crystal & system & method & remark & mean adsorption energy per N atom (N taken from gaseous NH3 minus 3/2 H2, negative if exothermic) [eV] \\
\hline
layer of atomic N on the Al-terminated RuAl(100) surface & 5.6 N/nm² & RPBE on rescaled rev-vdW-DF2 geometries & the same calculation in rev-vdW-DF2 missed its lab check on pure metals & 0.63 \\